LAK on r²SCAN geometries run on R3m InGaZnO4 with 11.1% of the Ga atoms replaced by Pb (1.4×10²¹ cm⁻³), host crystal with unmixed Ga and Zn layers at its undoped r2SCAN lattice constants, regularly spaced neutral dopants, without spin-orbit effects (remark: not checked against measurements; its carriers are neither clearly free nor bound) finished: total magnetic moment per dopant = 0.93 μ_B, site-projected magnetic moment of Pb = 0.28 μ_B, spin magnetic moment on the atoms coordinating Pb = 0.53 μ_B